- bare a-Al2O3, O atom (bonded to H and C; donating an H bond to O) of intact adsorbed acetic acid, adsorbed at an areal density of 0.90/nm²: HSE06 ΔSCF on r2SCAN+rVV10 geometries (remark: one small patch, and a learned potential made the glass; at best metastable, as a reacted form is lower) core-level O 1s binding energy (from the vacuum level of the adsorbate-free surface, calibrated to one measured line) 540.05 eV, core-level O 1s binding-energy shift (relative to the substrate's own line) 3.22 eV
- diffusion of the interstitial C along the coincidence interface of tetragonal MoSi2(110) with β-Si3N4(0001), matched at 3:1 surface cells, rotated by 29.9°, Si3N4 strained by 3.1% and 2.8%: r2SCAN (remark: this method missed its lab check; an idealized interface) migration barrier (along [-111]) 2.89 eV, migration barrier (in the plane, perpendicular to [-111]) 2.83 eV, migration barrier in the easiest direction minus the bulk's 2.31 eV, migration barrier in the easiest direction minus the bulk's, plus the segregation energy -2.55 eV
- rutile SnO2 in P42/mnm, Re on Sn's site, net spin 1 μB at charge +2 and 2 μB at charge +1: HSE06 (remark: such energies were too low in their lab check) vertical emission energy if radiative (electron capture at charge +2) 0.25 eV, vertical photoionization energy (electron release from charge +1) 1.93 eV, vertical emission energy if radiative (hole capture at charge +1) 0.93 eV, vertical photoionization energy (hole release from charge +2) 2.61 eV
- wurtzite AlN in P63mc, Li on Al's site next to Zn on Al's site, charge 0, spin 3/2, about Cs symmetry, nucleus: N with 3 Al at 1.89 to 1.92 Å and 1 Li at 2.13 Å, with the most spin, mean of 2 alike: DD-PBE0 on HSE06 geometries isotropic ¹⁴N hyperfine coupling a 6.19 MHz, axial ¹⁴N hyperfine coupling b (A∥ = a + 2b) 11.5 MHz, quadrupole coupling eQVzz/h of ¹⁴N 5.57 MHz, net spin on the atom (in its Voronoi cell) 0.738 electrons
- NbB2 in #191, H trapped at a vacancy of Nb: RPBE on rescaled r2SCAN geometries (remark: not checked against measurements; the real crystal is probably full of vacancies, unlike this ideal one) log10 of the vacancies per host atom needed to trap half of the H (100 °C) -15.8, log10 of the vacancies per host atom needed to trap half of the H (400 °C) -9.3, log10 of the vacancies per host atom needed to trap half of the H (800 °C) -6.2
- amorphous In2O3 (a-In2O3), O atom (bonded to 4 In; 3.06 Å from the defect) at an O vacancy holding two H (charge +2; as one H on metal and a hydroxyl; the missing O was bonded to 3 In; nearest metals In at 2.2 Å, In at 2.3 Å, In at 2.4 Å, In at 3.2 Å and In at 3.2 Å): r2SCAN (remark: not checked against measurements; a learned potential made the glass; without the cell's charged background, about 0.2 eV higher per unit of positive charge; with the core hole its sign may differ) initial-state O 1s binding-energy shift (relative to its element's mean in the defect-free film) 0.60 eV, initial-state O 1s binding-energy shift (relative to the same atom without the defect) 0.39 eV
- amorphous Ga-Zn-O with Ga:Zn = 1:5, O atom (neighbours Ga at 1.84 Å (which has 4 O), Zn at 1.99 Å (5 O), Zn at 1.99 Å (4 O), Zn at 2.11 Å (5 O)), pristine, quenched model 3, 1 eV broadening, energies calibrated against the measured ZnO peak: r2SCAN with half a core hole (remark: such values missed their lab check; a learned potential made the glass) onset of the O K-edge absorption (where the cross-section reaches 0.25 Mb) 532.47 eV, centroid of the O K-edge absorption (over 528 to 548 eV) 539.16 eV, peak energy of the O K-edge absorption (1st of 3 peaks) 534.9 eV, peak energy of the O K-edge absorption (2nd of 3 peaks) 537.3 eV, peak energy of the O K-edge absorption (3rd of 3 peaks) 540.8 eV
- a-InGaZnO (In:Ga:Zn = 1:2:1), O atom (bonded to 1 In and 2 Ga; 2.74 Å from the defect) at an O vacancy with one H 2.3 Å away (charge -1; as H on metal; the missing O was bonded to 1 In, 2 Ga and 1 Zn; the metals nearest to the vacant site are Ga at 1.6 Å, In at 1.7 Å, Ga at 2.5 Å, Zn at 2.6 Å and In at 3.7 Å): r2SCAN (remark: not checked against measurements; a learned potential made the glass; metals trap two of the electrons, and in HSE06 such forms are almost never as stable as charge +1; without the cell's charged background, about 0.2 eV higher per unit of positive charge; with the core hole its sign may differ) initial-state O 1s binding-energy shift (relative to its element's mean in the defect-free film) -0.53 eV, initial-state O 1s binding-energy shift (relative to the same atom without the defect) -0.17 eV
- Ta2C in #164, platinum diffusing by the vacancy mechanism, on the Ta sublattice, in a pair with one Ta vacancy: PBEsol on r2SCAN geometries (remark: the same calculation in r2SCAN missed its lab check) activation energy of diffusion at a fixed vacancy concentration 1.79 eV
- the gas-phase ligand exchange MoO2(C2H5)Br + Zn(C2H5)2 → MoO2(C2H5)2 + Zn(C2H5)Br: PW6B95-D3(BJ)//ωB97X-D3(BJ) (remark: not checked against measurements) reaction enthalpy at 298 K -38.1 kJ/mol
- amorphous SiO2 surface model (OH coverage = 4.1 nm⁻²), band of the O-H stretch of weakly hydrogen-bonded OH bonded to Si (one mode per cell) at the reacting site after the step O-H* + (O)2Hf(C5H5)(NMe2)* → (O)3Hf(C5H5)* + HNMe2 (earlier: HfCp(NMe2)3 binds at O-H and loses NMe2 as HNMe2, then the grafted group loses NMe2 as HNMe2 to another O-H), computational cell 1.5 nm² in area: r2SCAN+rVV10 (remark: not checked against measurements; one small patch, and a learned potential made the glass; the product may have lower forms) infrared intensity (per cell, field normal to the surface) 5.8 km/mol
- Si(100)-(2×1) with every dimer capped by one NH2 and one H, the NH2 groups aligned on one side of the row, F atom (bonded to Si; 1.6 Å above the adsorbate-free surface's top heavy atom) of intact adsorbed SiF4, adsorbed at an areal density of 0.85/nm²: r2SCAN ΔSCF on r2SCAN+rVV10 geometries (remark: not checked against measurements) core-level F 1s binding-energy shift (relative to F bonded to Si in gaseous SiF4) -4.45 eV, initial-state part of the F 1s shift (relative to F bonded to Si in gaseous SiF4) -2.74 eV, final-state (screening) part of the F 1s shift (relative to F bonded to Si in gaseous SiF4) -1.71 eV
- β-Si3N4(0001) with 6.0 OH and 6.0 NH per nm², after adsorbing 4.0 HCl per nm², 1.50 nm² cell: r2SCAN+rVV10 (remark: a rebuilt layer, which a real surface needn't reach; the starting surface has a lower form) mean Bader charge before the modification (lifted surface N bonded to 3 H of the added atoms) -2.01 e, mean Bader charge after the modification (lifted surface N bonded to 3 H of the added atoms) -1.13 e
- interstitial H near the Al2O3/Si(001) interface, 0.5 Å into the amorphous Al2O3 from interface 1, the upper (001) face of Si against Al2O3, bonded to 1 O at charge +1, bonded to 1 Al at charge -1, Fermi level at the VBM of Si, against H2 molecules: r2SCAN (remark: one site in one model; not checked against measurements) formation energy (charge -1) 1.31 eV
- amorphous In-Ga-O with In:Ga = 2:1, Ga atom (bonded to 5 O; 3.75 Å from the defect) at an O vacancy holding one H (charge +1; as H on metal; the missing O was bonded to 4 In; nearest metals In at 2.2 Å, In at 2.2 Å, In at 2.4 Å, In at 2.6 Å and In at 3.6 Å): r2SCAN (remark: such values missed their lab check; a learned potential made the glass) quadrupole coupling C_Q of ⁷¹Ga 11.8 MHz, field-gradient asymmetry η 0.56
- amorphous In-Zn-O with In:Zn = 1:2, O atom (bonded to 2 In and 2 Zn; 3.83 Å from the defect) at an O vacancy (charge +2; the missing O was bonded to 2 In and 2 Zn; nearest metals In at 2.2 Å, Zn at 2.2 Å, In at 2.3 Å, Zn at 2.8 Å and Zn at 3.4 Å): r2SCAN (remark: not checked against measurements; a learned potential made the glass; without the cell's charged background, about 0.2 eV higher per unit of positive charge; with the core hole its sign may differ) initial-state O 1s binding-energy shift (relative to its element's mean in the defect-free film) 0.44 eV, initial-state O 1s binding-energy shift (relative to the same atom without the defect) -0.15 eV
- hexagonal GaN, platinum-on-gallium substitution (Pt_Ga), charge -1, spin 1, about C3v symmetry, nucleus: N with 3 Ga at 1.90 Å and 1 Pt at 2.09 Å, 2.09 Å from the atom with the most spin: HSE06 isotropic ¹⁴N hyperfine coupling a -0.28 MHz, axial ¹⁴N hyperfine coupling b (A∥ = a + 2b) -1.66 MHz, quadrupole coupling eQVzz/h of ¹⁴N -0.48 MHz, field-gradient asymmetry η 0.00, net spin on the atom (in its Voronoi cell) 0.073 electrons, net p spin on the atom (in its PAW sphere) 0.031 electrons
- interstitial Sr atom in porous organosilicate glass (SiCOH) with two methyls per three Si atoms, mean over the most stable site of each cell: HSE06 on r2SCAN geometries (remark: not checked against measurements; the glass is a bond-switching model) transition level above valence band (+2/0) 4.41 eV
- CH2NH* → CH2N* + H* on Co/Si-terminated CoSi2(110): RPBE//rev-vdW-DF2 (remark: not checked against measurements) reaction energy (each species adsorbed separately) 0.43 eV
- Si-terminated Mo3Si(110) with 17.7 Si per nm² preadsorbed plus adsorbed atomic H, slab area 1.35 × 10⁻¹⁴ cm² per cell: rev-vdW-DF2 (remark: this method missed its lab check on clean surfaces; the surface itself rearranges; the layer rearranges into a lower form than its reference; the search may have missed a lower arrangement of the layer) formation energy (against H2(g)) -0.36 eV, change in adsorption energy from the clean surface (positive if weaker) -0.27 eV
- CH2CCHC/Rh(100) adsorption system: optB88-vdW//rev-vdW-DF2 (remark: the same calculation in rev-vdW-DF2 missed its lab check) formation energy (against CH4(g) and H2(g)) 3.86 eV
- amorphous HfO2 on amorphous SiO2, O atom (bonded to 3 Hf at 2.06 to 2.12 Å; 3.6 Å from the defect's centre; 2.0 Å into the amorphous HfO2 from the interface) at an O vacancy with added H (charge +1; at the interface) in a stack: PBEsol ΔSCF on HSE06 geometries (remark: atoms' shifts narrowly missed their lab check; one small model of the interface) core-level O 1s binding-energy shift (relative to the same atom without the defect) 0.18 eV, initial-state part of the O 1s shift (relative to the same atom without the defect) 0.19 eV, final-state (screening) part of the O 1s shift (relative to the same atom without the defect) -0.01 eV
- surface reaction CH3OH_ads → CH3O_ads + H_ads on Ir(211) with 1.8 × 10¹⁴ cm⁻² of preadsorbed CH2CHCH2, slab area 1.09 × 10⁻¹⁴ cm² per cell: optB88-vdW//rev-vdW-DF2 (remark: the same calculation in rev-vdW-DF2 missed its lab check on clean surfaces' barriers) activation barrier from the adsorbed reactant 0.45 eV, reverse activation barrier from the separately adsorbed products 1.21 eV, energy of the transition state less that on the clean surface, both relative to the gas 0.02 eV
- Pd3Be in Cmcm: RPBE (remark: not checked against measurements) ballistic conductance per area (across the (111) plane) 0.662 ×10¹⁵ S/m², ballistic conductance per area (mean over all planes) 0.606 ×10¹⁵ S/m²